Calculated properties

[hybrid DFT (HSE06)] Mg2ZnO3 (Immm): formation energy = -2.34 eV atom⁻¹